{"compound": "CrTaSiC3", "space_group": "P3m1", "method": "hybrid DFT (HSE06)", "net magnetic moment [μB per atom]": 0.46}
{"compound": "Co2Si", "space_group": "Fm-3m", "system": "(001)-plane biaxial strain: -1%", "method": "r2SCAN+rVV10", "net magnetic moment [μB per atom]": 0.25}
{"compound": "Ce2TeH4", "space_group": "R-3m", "method": "mBEEF", "net magnetic moment [μB per atom]": 0.29}
{"compound": "PdPtFe2", "space_group": "P4/mmm", "system": "(001)-plane biaxial strain: +2.4%", "method": "DFT (r2SCAN)", "net magnetic moment [μB per atom]": 1.80}
{"compound": "Cr3Sr2As2O2", "space_group": "I-4m2", "system": "P = 8 GPa", "method": "hybrid DFT (HSE06)", "net magnetic moment [μB per atom]": 0.33}
{"compound": "rhombohedral FeLaO3", "space_group": "R-3c", "system": "-1% axial strain in the [0001] direction", "method": "r2SCAN+rVV10", "net magnetic moment [μB per atom]": 0.96, "experiment": "unstrained FeLaO3 (orthorhombic perovskite, Pnma): saturation moment per atom 0.0088 μB (single crystal, in a saturating field, weak ferromagnetic moment of canted antiferromagnet)"}
{"compound": "TaV2Pd9", "space_group": "P-3m1", "method": "hybrid DFT (HSE06)", "net magnetic moment [μB per atom]": 0.34}
{"compound": "Fe2MnGd2", "space_group": "Immm", "system": "P = 5 GPa", "method": "PBEsol+SOC", "net magnetic moment [μB per atom]": 2.62}
{"compound": "Sc2MnAgC", "space_group": "P4/mmm", "system": "+1% uniaxial strain along [001]", "method": "DFT (PBEsol)", "net magnetic moment [μB per atom]": 0.00}
{"compound": "Ir7Co", "space_group": "Fm-3m", "method": "HISS", "net magnetic moment [μB per atom]": 0.34}
{"compound": "stannite-type CuMn2InSe4", "space_group": "I-42m", "system": "-2.25% biaxial strain in the (001) plane, other dimensions held", "method": "DFT-LDA", "net magnetic moment [μB per atom]": 0.00}
{"compound": "PtRh4Au4", "space_group": "I4/mmm", "method": "DFT (PBEsol)", "net magnetic moment [μB per atom]": 0.27}
{"compound": "Fe4TiSc", "space_group": "F-43m", "method": "r2SCAN+rVV10", "remark": "doubtful", "net magnetic moment [μB per atom]": 1.13}
{"compound": "CuAgF6", "space_group": "R-3", "method": "DFT (r2SCAN)", "net magnetic moment [μB per atom]": 0.00}
{"compound": "TiCo4Ge3", "space_group": "I4/mmm", "method": "DFT (PBEsol)", "net magnetic moment [μB per atom]": 0.34}
{"compound": "FeBi3O", "space_group": "Pm-3m", "system": "keeping the Bi3GaO lattice", "method": "DFT (PBEsol)", "net magnetic moment [μB per atom]": 0.56}